compound & space group & theory & result \\
\hline
K$_4$NpPu$_3$O$_{12}$ & C2/m & DFT (r2SCAN) & DOS effective mass m$_d$* of the conduction band 3.0 m_e; effective density of states in the conduction band at 300 K 1.3e+20 cm^-3; energy separation to the next conduction band of the same spin 0.07 eV; spin splitting between the conduction band edges 0.85 eV; effective mass (holes) 5.3 m_e; hole DOS effective mass 4.6 m_e \\
ErYO2Br2 & P4mm & r2SCAN+rVV10 & DOS effective mass m$_d$* of the conduction band 0.61 m_e; effective density of states in the conduction band at 300 K 1.2e+19 cm^-3; energy separation between the two lowest conduction bands 0.36 eV; effective mass (holes) 1.6 m_e; hole DOS effective mass 1.8 m_e; effective valence band density of states (300 K) 5.8e+19 cm^-3 \\
C7H5NO4 & P-1 & r2SCAN+rVV10 & DOS effective mass m$_d$* of the conduction band 3.4 m_e; effective density of states in the conduction band at 300 K 1.6e+20 cm^-3; energy separation between the two lowest conduction bands 0.03 eV; effective mass (holes) 3.5 m_e; hole DOS effective mass 5.2 m_e; effective valence band density of states (300 K) 3e+20 cm^-3 \\
C$_{20}$H$_{30}$N$_2$O$_6$P$_2$ & P$\bar{1}$ & r2SCAN+rVV10 & DOS effective mass m$_d$* of the conduction band 13 m_e; effective density of states in the conduction band at 300 K 1.2e+21 cm^-3; energy separation between the two lowest conduction bands 0.41 eV; effective mass (holes) 6.3 m_e; hole DOS effective mass 10 m_e; effective valence band density of states (300 K) 8.3e+20 cm^-3 \\
CsAg$_2$SnCl$_8$ & P$\bar{1}$ & r2SCAN+rVV10 & DOS effective mass m$_d$* of the conduction band 2.8 m_e; effective density of states in the conduction band at 300 K 1.2e+20 cm^-3; energy separation to the next conduction band of the same spin 2.13 eV; effective mass (holes) 1.4 m_e; hole DOS effective mass 5.1 m_e; effective valence band density of states (300 K) 2.9e+20 cm^-3 \\
Ra2LuO3Cl & P4/nmm & DFT (r2SCAN) & DOS effective mass m$_d$* of the conduction band 0.72 m_e; effective density of states in the conduction band at 300 K 1.5e+19 cm^-3; energy separation between the two lowest conduction bands 0.08 eV; effective mass (holes) 1.8 m_e; hole DOS effective mass 5.7 m_e; effective valence band density of states (300 K) 3.4e+20 cm^-3 \\
TlInI$_2$ & Amm2 & r2SCAN+rVV10 & DOS effective mass m$_d$* of the conduction band 0.43 m_e; effective density of states in the conduction band at 300 K 7.2e+18 cm^-3; energy separation between the two lowest conduction bands 0.73 eV; effective mass (holes) 0.58 m_e; hole DOS effective mass 0.88 m_e; effective valence band density of states (300 K) 2.1e+19 cm^-3 \\
molybdenum(V) oxybromide & P2$_1$/c & r2SCAN+U+rVV10 & DOS effective mass m$_d$* of the conduction band 5.3 m_e; effective density of states in the conduction band at 300 K 3e+20 cm^-3; energy separation to the next conduction band of the same spin 0.07 eV; effective mass (holes) 4.8 m_e; hole DOS effective mass 11 m_e; effective valence band density of states (300 K) 8.6e+20 cm^-3 \\